r²SCAN+rVV10 run on In(110) on a SmRh(110) substrate, coincidence cell 2 finished: work of separation = 2.11 J/m², shortest distance across = 2.63 Å, contact potential = 0.617 eV
r²SCAN+rVV10 run on V8N(110) on a Ba2PdF6(100) substrate, coincidence cell 2 finished: shortest distance across = 2.00 Å, interface dipole = -0.946 eV
r²SCAN+rVV10 run on Al(100) on a Ba3TiS5(001) substrate (remark: this method failed a lab check: work of separation) finished: work of separation = 0.841 J/m²
r²SCAN+rVV10 with HSE06 band edges run on WSe2(0001) grown on hexagonal GaN(0001)A finished: valence offset (film less substrate) = 0.671 eV, conduction offset (film less substrate) = -1.11 eV